First-principles data

At the DFT-LDA level, Ba2ZrPbO6 [P4/mmm] shows an energy of mixing from BaZrO3 and BaPbO3 in the Pm-3m structure of -14.37 meV/atom.